Calculated properties

Crystal, Space group, Case, Functional, Remark, Result, measured
CrFeGe2Rh4, "R-3m, #166", -, PET-OMat-S (machine-learned potential), -, elastic stiffness constant C11 217.7 GPa; elastic stiffness constant C12 176.3 GPa; elastic stiffness constant C13 127.9 GPa; elastic stiffness constant C33 255.0 GPa; elastic stiffness constant C44 -5.68 GPa, -
BaO2Ti, "R3m, #160", -, SevenNet-0 (machine-learned potential), -, elastic stiffness constant C44 21.11 GPa; Poisson's ratio (Voigt–Reuss–Hill average) 0.393; aggregate compressional wave velocity VP 4.275 km s⁻¹; polycrystalline shear wave velocity 1.794 km s⁻¹; Debye characteristic temperature from elastic data 228.2 K, -
Ge2La2Mg, "P4/mbm, #127", -3% strain applied along the [110] axis, PBEsol, -, mean atomic volume 24.7 Å^3/atom, -
cubic SrHfO3, Pm-3m, -, GW (G0W0 from PBE), -, calculated energy gap 5.48 eV, band gap 6.1 eV (cubic perovskite)
Ge2PbSe3, "P-3m1, #164", ε_biax = +0.8% in the (0001) plane, r2SCAN, -, calculated minimum direct band gap 0.274 eV, -
O6Si2Sn, "C2, #5", -, PBEsol, -, distance from silicon to the closest atom in its first coordination shell 1.624 angstrom; largest Si–ligand distance in the first coordination shell 1.638 angstrom, -
ordered Y3Sc0.5In0.5N4, "R-3m, #166", -, PET-OMat-S (machine-learned potential), -, K0 159 GPa, -
C6NbSi5, "P3m1, #156", -, SevenNet-0 (machine-learned potential), without LO-TO splitting, highest-frequency Γ mode without LO–TO splitting 843 1/cm, -
Hg4S3Se, P3m1, -, PBE, -, mean atomic volume 28.0 Å^3/atom, -
C3GeSi3Sn, "P3m1, #156", -, optB86b-vdW, doubtful: it includes the strain energy of another functional's geometry, formation energy per atom -0.02 eV/atom, -
vacancy-ordered double perovskite Cl6Cs2Sn, -, ε_biax = -1.2% in the (001) plane, PBEsol, -, average electron effective mass 0.54 m₀, -
Al6TaW, "P-6m2, #187", lattice parameters set to TaWCu6 values, PBEsol, -, mean NN distance 2.575 angstrom; mean distance between the aluminum site and the 12 closest atoms 2.626 angstrom, -
CsNaF2, R-3m, +0.5% biaxial strain in the (0001) plane, PBE, -, ε(0) 12.1, -
BaCd4La, "F-43m, #216", +1.5% strain applied along the [001] axis, r2SCAN, -, calculated energy gap 0.00 eV, -
MgNaP, "P63mc, #186", ε_biax = +0.75% in the (0001) plane, LDA, -, wavenumber of the lowest-lying optical phonon at the Brillouin zone centre (negative if imaginary) 63.91 1/cm, -
Ba3N2O12Si6, "P-3, #147", -, r2SCAN, -, average electron effective mass 0.51 m₀, -
Al5CuW2, "P4/mmm, #123", +1.6% strain applied along the [100] axis, PBEsol, -, mean atomic volume 14.6 Å^3/atom, -
ordered In0.5Ga0.5P, "Cm, #8", ε_biax = +0.5% in the (001) plane, PET-OMat-S (machine-learned potential), -, mean atomic volume 23.7 Å^3/atom, -
AlMg, "R-3m, #166", -, PBE, -, wavenumber of the lowest-lying optical phonon at the Brillouin zone centre (negative if imaginary) 143.1 1/cm, -
Cd4Zn2SeS5, P3m1, -, LDA, -, hole eff. mass (directional harmonic avg.) 0.347 m₀, -
Al2PAs, P3m1, -, PBE, -, mean atomic volume 22.2 Å^3/atom, -
O3PbTi, "Pm-3m, #221", P = 5 GPa, LDA, -, hole eff. mass (directional harmonic avg.) 0.392 m₀, -
ordered Ba0.5Ca0.5TiO3, "P4/mmm, #123", -, HSE06+D3(BJ), -, calculated minimum direct band gap 3.580 eV, -
ordered Hg0.25Zn0.75S, "P3m1, #156", -, PBE, -, calculated energy gap 0.83 eV, -